Calculated properties

ZnSiN2 (zinc silicon nitride) in I-42d, tetragonal, element: Si; DFT (r2SCAN); mean screening shift of Si 2p3/2 1.36 eV